We ran HSE06-D3(BJ)//r2SCAN+rVV10 with a CCSD(T) cluster correction on the reaction O-P(NMe2)2* + H2O → O-P(NMe2)(OH)* + HNMe2 (co-reactant's ligand exchange; following O-H* + P(NMe2)3 → O-P(NMe2)2* + HNMe2; the grafted P is bonded to one O of the surface) on low-cristobalite SiO2(101) carrying 4.9 single (Q³) SiOH groups per 100 Å² (in-plane supercell area of 1.63 nm²) (remark: r2SCAN+rVV10 missed its lab check on barriers; a higher saddle may lie on the way; a lower path may exist) and found that its reaction barrier with respect to the adsorbed initial state is 1.91 eV, its ΔE_TS (vs. separated reactants) is 1.15 eV and its backward activation energy from the adsorbed product complex is 1.86 eV.

We ran RPBE//r2SCAN+rVV10 on the reaction Sb(CH3)3(g) → Sb(CH3)2* + CH3* (dissociative adsorption) at neighbouring atoms of two dimers in one row (bare Si and bare Si) on 2×1-reconstructed Si(001), otherwise H-terminated (A = 2.36 nm² per surface cell) (remark: r2SCAN+rVV10 missed its lab check on barriers) and found that its energy barrier measured from the adsorbed state is 1.39 eV, its energy of the transition state above the separated reactants is 0.70 eV and its backward reaction barrier is 2.85 eV.

When the reaction N-H* + InEt3 → N-InEt2* + C2H6 (first ligand exchange) on β-Si3N4(0001) slab with 6.0 NH2 and 6.0 NH surface sites per nm² (in-plane supercell area of 1.50 nm²) is calculated with HSE06-D3(BJ)//r2SCAN+rVV10 (remark: r2SCAN+rVV10 missed its lab check on barriers), the reaction barrier with respect to the adsorbed initial state is 1.36 eV, the ΔE_TS (vs. separated reactants) is 0.04 eV, the backward activation energy from the adsorbed product complex is 1.39 eV and the overall barrier height including desorption, max(E_j − E_i) over all states i and later states j is 1.36 eV.

When the reaction O-Sn(OMe)3* + H2O → O-Sn(OH)(OMe)2* + MeOH (co-reactant's ligand exchange; following O-H* + Sn(OMe)4 → O-Sn(OMe)3* + MeOH; the grafted Sn is bonded to two O of the surface) on hydroxylated bixbyite In2O3(111) (3.4 bridging OH nm⁻²) (A = 1.78 nm² per surface cell) is calculated with rev-vdW-DF2//r2SCAN+rVV10 (remark: r2SCAN+rVV10 missed its lab check on barriers; the barrier may be largely the molecule's release from another site), the energy barrier measured from the adsorbed state is 0.81 eV, the energy of the transition state above the separated reactants is -0.34 eV, the backward barrier from the adsorbed products is 0.03 eV and the energetic span δE, max(E_j − E_i) with state j after state i, desorption included is 1.25 eV.